First-principles data

## hexagonal FeNiGe, (112̄0) plane strained biaxially by +1.6%
PBE results
volume: 12 Å³ per atom

## Co-Rh-Ni-Al compound CoRhNiAl₃ [P4mm, no. 99]
PBEsol results
volume: 12 Å³ per atom

## Ba2ZrTiO6 [Pmm2], at 6 GPa
rigid-ion Morse (force field) results
remark: doubtful
volume: 13 Å³ per atom

## TaNbMo₂P₄ (tantalum niobium molybdenum phosphide) [Imm2, no. 44], (100) plane strained biaxially by +1.6%
PBE results
volume: 16 Å³ per atom